DFT results

amorphous InGaZnO4 of low density (5.53 g/cm³), O atom (bonded to 2 In and 1 Ga; 2.87 Å from the defect) at interstitial H (charge -1; as H on metal; nearest metals Ga at 1.6 Å, Zn at 1.7 Å, Ga at 3.1 Å, Ga at 3.1 Å and Ga at 3.1 Å) by r²SCAN (remark: not checked against measurements; a learned potential made the glass; usually not the lowest form at this charge; without the cell's charged background, about 0.2 eV higher per unit of positive charge; with the core hole its sign may differ) => initial-state O 1s binding-energy shift (relative to its element's mean in the defect-free film) 0.30 eV, initial-state O 1s binding-energy shift (relative to the same atom without the defect) 0.38 eV